Simulation summary

KCl2 (potassium chloride) (C2/m)
functional: HSE06
unit-cell edge length a: 20.59 angstrom
cell length b: 4.398 angstrom
c: 4.480 angstrom
theoretical density: 1.806 g/cm³
average distance from each atom to its closest neighbor: 2.697 angstrom
β angle of the conventional unit cell: 94.34 deg